Within r²SCAN, an O atom (bonded to 2 In and 1 Zn; 3.95 Å from the defect) at interstitial H (charge -1; as a hydroxyl; nearest metals Zn at 2.4 Å, Zn at 2.4 Å, Ga at 2.7 Å, In at 3.0 Å and Zn at 3.4 Å) in a-InGaZnO4 at a low density of 5.24 g/cm³ (remark: such values missed their lab check; a learned potential made the glass; metals trap two of the electrons, and in HSE06 such forms are almost never as stable as charge +1; includes a lasting rearrangement of the glass) is found to have a quadrupole coupling C_Q of ¹⁷O of 5.12 MHz and a field-gradient asymmetry η of 0.89.